[PBEsol] In₂N₇Sc₃Y₂ [R3m]: effective mass of electrons = 0.43 m_0